When a vacancy on the Pd sublattice in PdAl (space group P213) is calculated with RPBE + dilute-defect thermodynamics (remark: not checked against measurements), the effective E_f of the defect in stoichiometric material at low T is 1.48 eV.
When a vacancy on the Al sublattice in Al5Mo (space group R-3c) (the 18e Al site) is calculated with RPBE + dilute-defect thermodynamics (remark: not checked against measurements), the effective E_f of the defect in stoichiometric material at low T is 0.81 eV.
We ran PBEsol + dilute-defect thermodynamics on antisite Pt on the Al sublattice in Pt2Al3 (space group P-3m1) (the 2d Al site) (remark: not checked against measurements) and found that its effective E_f of the defect in stoichiometric material at low T is 2.58 eV.
We ran RPBE + dilute-defect thermodynamics on a vacancy on the Ti sublattice in Ti5Si3 (pentatitanium trisilicide) (space group P63/mcm) (the 4d Ti site) (remark: not checked against measurements) and found that its effective E_f of the defect in stoichiometric material at low T is 2.51 eV.
We ran PBEsol + dilute-defect thermodynamics on antisite Al on the Cu sublattice in CuAl (space group C2/m) (the 4i Cu site whose nearest neighbor is Al at 2.38 Å, cell with β = 125°) (remark: not checked against measurements) and found that its effective E_f of the defect in stoichiometric material at low T is 0.70 eV.
When a vacancy on the Al sublattice in Al3Zr (zirconium trialuminide) (space group Pm-3m) is calculated with RPBE + dilute-defect thermodynamics (remark: not checked against measurements), the effective E_f of the defect in stoichiometric material at low T is 0.51 eV.
We ran PBEsol + dilute-defect thermodynamics on a vacancy on the Zr sublattice in Zr3Al (space group Pm-3m) (remark: not checked against measurements) and found that its effective E_f of the defect in stoichiometric material at low T is 2.13 eV.
When a vacancy on the Si sublattice in Rh2Si (space group Pnma) is calculated with PBEsol + dilute-defect thermodynamics (remark: not checked against measurements), the effective E_f of the defect in stoichiometric material at low T is 1.76 eV.
We ran RPBE + dilute-defect thermodynamics on antisite Pt on the Si sublattice in PtSi (platinum silicide) (space group Pnma) (remark: not checked against measurements; the crystal distorts easily, so it may depend on the cell) and found that its effective E_f of the defect in stoichiometric material at low T is 1.51 eV.
When a vacancy on the Ru sublattice in Ru2Si (space group Pnma) (the 4c Ru site whose nearest neighbor is Si at 2.45 Å) is calculated with r2SCAN + dilute-defect thermodynamics (remark: not checked against measurements), the effective E_f of the defect in stoichiometric material at low T is 1.68 eV.
We ran r2SCAN + dilute-defect thermodynamics on antisite Si on the Rh sublattice in RhSi (rhodium silicide) (space group P213) (remark: not checked against measurements; may not be converged with the cell's size) and found that its effective E_f of the defect in stoichiometric material at low T is 3.44 eV.
When a vacancy on the La sublattice in Al2La (space group Fd-3m) is calculated with RPBE + dilute-defect thermodynamics (remark: not checked against measurements), the effective E_f of the defect in stoichiometric material at low T is 1.28 eV.
We ran PBEsol + dilute-defect thermodynamics on Al on Pt's site in PtAl2 (space group Fm-3m) (remark: not checked against measurements) and found that its effective E_f of the defect in stoichiometric material at low T is 1.22 eV.
When a Si self-interstitial in CaSi (calcium monosilicide) (space group Cmcm) is calculated with r2SCAN + dilute-defect thermodynamics (remark: not checked against measurements), the effective E_f of the defect in stoichiometric material at low T is 2.60 eV.
We ran PBEsol + dilute-defect thermodynamics on a Si self-interstitial in Mo5Si3 (pentamolybdenum trisilicide) (space group I4/mcm) (remark: not checked against measurements) and found that its effective E_f of the defect in stoichiometric material at low T is 4.87 eV.
We ran RPBE + dilute-defect thermodynamics on an Y self-interstitial in Al2Y (space group Fd-3m) (having pushed one Al off its site) (remark: not checked against measurements) and found that its effective E_f of the defect in stoichiometric material at low T is 4.72 eV.